rhombohedral LiTaO3 (space group R3c), LiNbO3 structure, (11-20) biaxial tension, equal in-plane strains, zero out-of-plane normal stress by RPBE (remark: past the first instability in r2SCAN) -> mean in-plane true stress (at 8% biaxial strain) 9.75 GPa
rhombohedral GeTe (space group R3m), polar rhombohedral structure, in biaxial tension in (10-10), equal strains in the plane, free along its normal by RPBE (remark: past the first instability in r2SCAN) -> mean in-plane true stress (at 18% biaxial strain) 2.64 GPa
cubic SiC (space group F-43m), under equibiaxial tensile strain in the (100) plane, relaxed along the normal by RPBE -> mean in-plane true stress (at 0.8% biaxial strain) 3.26 GPa, mean in-plane true stress (at 2% biaxial strain) 7.83 GPa, mean in-plane true stress (at 4% biaxial strain) 14.7 GPa, mean in-plane true stress (at 6% biaxial strain) 20.6 GPa, mean in-plane true stress (at 8% biaxial strain) 25.9 GPa, mean in-plane true stress (at 10% biaxial strain) 30.5 GPa
hexagonal WC (space group P-6m2), WC structure, (11-20) biaxial tension, equal in-plane strains, zero out-of-plane normal stress by DFT (PBEsol) (remark: past the first instability in r2SCAN) -> mean in-plane true stress (at 12% biaxial strain) 67.7 GPa, mean in-plane true stress (at 14% biaxial strain) 69.8 GPa, mean in-plane true stress (at 16% biaxial strain) 69.2 GPa, mean in-plane true stress (at 18% biaxial strain) 53.8 GPa